HISS gives AgZnBi (space group C2/m) a volume of 23.3 Å³/atom.
r2SCAN gives MnAuCoGe (space group F-43m) (on the lattice of MnRhCoGe) a largest spin moment on one atom of 3.791 μB.
PBEsol gives copper(II) tantalate (space group P-42$_{1}$m) a largest spin moment on one atom of 0.626 μB and an energy relative to the P42/mnm order of 8.599 meV/atom.
r2SCAN gives BaNi$_{2}$Ga$_{5}$ (space group Immm) a lattice constant a of 4.073 Å, a lattice constant b of 6.980 Å, a lattice constant c of 10.22 Å, a density of 6.896 g/cm³ and a mean distance to the nearest neighbour of 2.500 Å.
HSE06+D3 predicts that C$_{2}$HgN$_{2}$Se$_{2}$ (space group P2$_{1}$/c) (-3% uniaxial strain along [010]) has a volume of 22.3 Å³/atom.
SevenNet-0+D3(BJ) (machine-learned potential) predicts that ordered Mg$_{0.2}$Hg$_{0.8}$S (space group P3m1) (P3m1 order with 20% unlike pairs) has a volume of 25.3 Å³/atom.
r2SCAN+D3(BJ) predicts that ordered Cs$_{2}$Rb$_{2}$Zn$_{0.5}$Hg$_{0.5}$Bi$_{2}$ (space group C2/m) has a volume of 52.8 Å³/atom.
PET-OMat-S (machine-learned potential) gives TiRu$_{5}$CoAl$_{5}$ (space group I-4m2) (remark: without LO-TO splitting) a top optical phonon of 344 cm-1.
TASK gives B$_{5}$AlN$_{4}$P$_{2}$ (space group R3) (+0.5% biaxial strain in the (0001) plane) a mean electron mass of 0.65 m_e.
LAK gives Sr$_{3}$Al$_{2}$Ge$_{2}$ (space group Immm) a density of states within about 0.2 eV of the Fermi level of 0.250 states/eV per atom.
r2SCAN+rVV10 predicts that TaMnSe$_{5}$ (space group P2$_{1}$/m) (no spin) has a lattice constant a of 9.131 Å, a lattice constant b of 3.482 Å, a lattice constant c of 10.56 Å, a density of 7.229 g/cm³ and a mean distance to the nearest neighbour of 2.419 Å.
TM gives MoFe$_{5}$ (space group P-62m) (remark: doubtful) an energy of formation of 0.17 eV/atom.
rev-vdW-DF2 predicts that Ta$_{2}$MoS$_{4}$Se$_{2}$ (space group P-6m2) has a reflectance at 589 nm of 35.17 %, a refractive index at 589 nm of 3.824, an extinction coefficient at 589 nm of 0.569, a refractive index at 193 nm of 2.053 and an extinction coefficient at 193 nm of 2.032.
WC predicts that Pb4ZnS5 (space group I4) (remark: doubtful) has a hole mass (harmonic mean over directions) of 0.467 m_e.
vdW-DF2 predicts that Cs3RbK2BiAs (space group P3m1) has a density of states within about 0.2 eV of the Fermi level of 0.776 states/eV per atom.
HSE06 gives Sr$_{3}$GeO (space group Pnma) (+1.5% biaxial strain in the (001) plane, other dimensions held) a computed smallest direct gap of 0.907 eV.
r2SCAN predicts that CoPd$_{2}$IrGe$_{8}$ (space group C2) (at 9 GPa) has a density of states within about 0.4 eV of the Fermi level of 0.263 states/eV per atom.
MACE-MPA-0 (machine-learned potential) predicts that ordered V$_{3}$Te$_{0.5}$Se$_{0.5}$ (space group P-3) has a volume of 13.9 Å³/atom.
LDA (VWN) predicts that LiCa2AgCl6 (space group R3) has a mean electron mass of 0.48 m_e.
TM gives VCuO$_{2}$ (space group P6$_{3}$/mmc) (on the lattice of ScCuO2) a largest spin moment on one atom of 1.831 μB.
HSE06 predicts that Pb$_{3}$CdSe$_{4}$ (space group Amm2) (at 4 GPa) has a computed band gap of 0.67 eV.
r2SCAN+D3(BJ) predicts that OsBi$_{6}$O$_{12}$ (space group R-3) has a density of states within about 0.4 eV of the Fermi level of 0.318 states/eV per atom.
HSE06 predicts that Ag$_{3}$Cu$_{3}$P$_{2}$S$_{8}$ (space group P1) has a lattice constant a of 6.290 Å, a lattice constant b of 6.418 Å, a lattice constant c of 7.748 Å, a density of 4.421 g/cm³ and a mean distance to the nearest neighbour of 2.194 Å.
PBEsol predicts that TiCrP (space group P-62m) (+2.4% biaxial strain in the (0001) plane) has a computed band gap of 0.00 eV.